Simulation summary

formula, symmetry, system, theory, result
Al₄PAsSb₂, No. 82, "Be substituting for Al, 1/16 substitution", MS0, computed largest Eg near the Fermi energy 1.552 eV; computed highest occupied to lowest unoccupied eigenvalue gap 0.000 eV
Pt₃Ag, No. 12, "neutral interstitial O, 36 atoms/cell", HSE06, "near-Fermi-level density of states (DOS, window half-width ≈ 0.4 eV) 0.667 states/eV per atom"